[r²SCAN with semicore states] low-density amorphous structure of InGaZnO₄ at 4.75 grams per cubic centimetre, Zn atom (bonded to 4 O at 1.91 to 2.11 Å), melt-quench model no. 2, without defects (remark: such values missed their lab check; a learned potential made the glass): quadrupole coupling C_Q of ⁶⁷Zn = 37.1 MHz